Simulation summary

We ran rev-vdW-DF2 on the reaction Ir(cod)(Cp)* → Ir(cyclo[CCH2CH2CHCHCH2CH2CH])(Cp)* + H* on Ir(211) precovered with 7.7 NH per nm² (1.82 nm² cell, cod: 1,5-cyclooctadiene) (remark: this method missed its lab check on clean surfaces' barriers; any barrier to entering the layer is left out) and found that its TS energy vs. gas-phase reactant is 0.00 eV.

When the reaction N2H4* → NH2NH* + H* on Mo(321) precovered with 1.8 acac per nm² (1.67 nm² cell, acac: acetylacetonate) is calculated with RPBE//rev-vdW-DF2 (remark: the layer has a lower arrangement that the search missed; any barrier to entering the layer is left out), the TS energy vs. gas-phase reactant is -0.21 eV.

We ran rev-vdW-DF2 on CH3CH(CH3)OH* → CH3CH(CH2)OH* + H* on Ru(0001) precovered with 9.8 CO/nm² (slab cell with a surface area of 1.02 nm²) (remark: this method missed its lab check on clean surfaces' barriers; any barrier to entering the layer is left out) and found that its TS energy vs. gas-phase reactant is -0.03 eV.

We ran RPBE//rev-vdW-DF2 on the elementary step SiH4* → SiH3* + H* on the Rh(111) surface precovered by 2.5 Me-amd nm⁻² (1.57 nm² cell, Me-amd: N,N'-dimethylacetamidinate) (remark: the path may rise further; only an estimate, as no saddle converged) and found that its TS energy vs. gas-phase reactant is 0.62 eV.